| crystal | symmetry | case | functional | volume [Å³ per atom] |
|---|---|---|---|---|
| LuLaIr6B4 | P6/mmm | +3% uniaxial strain along [0001] | PET-OMat-S (machine-learned potential) | 13.9 |
| monoclinic ordered In₀.₅Ga₀.₂₅Al₀.₂₅N | Pm, #6 | - | rSCAN | 13.2 |